{"formula": "chlorine transfer from adsorbed SiCl4 to the Si-terminated TiSi(210) surface (b < c < a setting) to form adsorbed SiCl3", "xc": "RPBE//rev-vdW-DF2", "remark": "the reactant is unbound in this method, so this means little", "activation barrier from the adsorbed reactant [eV]": 0.51}
{"formula": "the reaction Mo(C6H6)2* → Mo(cyclo[CCHCHCHCHCH])(C6H6)* + H* on Mo(110) precovered with 4.6 H per nm²", "case": "1.75 nm² cell", "xc": "r2SCAN+rVV10//rev-vdW-DF2", "remark": "the same calculation in rev-vdW-DF2 missed its lab check on clean surfaces' barriers", "activation barrier from the adsorbed reactant [eV]": 0.78, "energy of the transition state less that on the clean surface, both relative to the gas [eV]": 0.12}
{"formula": "TaN(10-11) surface reaction TaCl4* → TaCl3* + Cl* (ε phase, N-terminated slab)", "xc": "rev-vdW-DF2", "remark": "this method missed its lab check", "activation barrier from the adsorbed reactant [eV]": 0.19}
{"formula": "the reaction RhH(CO)2* → RhH(CO)* + CO* on Rh(111)", "xc": "r2SCAN+rVV10//rev-vdW-DF2", "remark": "the same calculation in rev-vdW-DF2 missed its lab check; the slab's lower magnetic state isn't used", "activation barrier from the adsorbed reactant [eV]": 0.31}